compound	system	theory	remark	C_Q(⁷¹Ga) [MHz]
a-InGaZnO4 cooled at a rate of 3 × 10¹² K/s	Ga atom (bonded to 5 O; 3.95 Å from the defect) at an O vacancy (charge +2; the missing O was bonded to 1 In, 1 Ga and 1 Zn; nearest metals Zn at 2.3 Å, Zn at 2.8 Å, Ga at 3.0 Å, Ga at 3.0 Å and In at 3.2 Å)	LAK on r²SCAN geometries	such values missed their lab check; a learned potential made the glass	-12.2